Computed values

At the r2SCAN level, the In–La complex (In_Hf–La_Hf) in monoclinic hafnia shows a lowest energy found relative to the nearest pair (charge -2, 4.54 Å apart) of 0.01 eV.

According to r2SCAN+rVV10, the orthorhombic lanthanum iodide (001) surface (Cmcm) (terminated by I over LaI) has a tensile surface stress averaged over directions of 0.5 N/m.

At the r2SCAN+rVV10 level, monoclinic Cl2S2Zr (C2/m) shows an exfoliation energy of 14.3 meV/Å², an exfoliation energy of 54 meV/atom, a layer ionisation energy of 6.48 eV and a layer electron affinity of 4.55 eV.

At the r2SCAN level, the orthorhombic Mn2RuSi3Ti3 (011) surface (Amm2) (terminated by Ti over Si and Mn) shows a work function of 3.91 eV.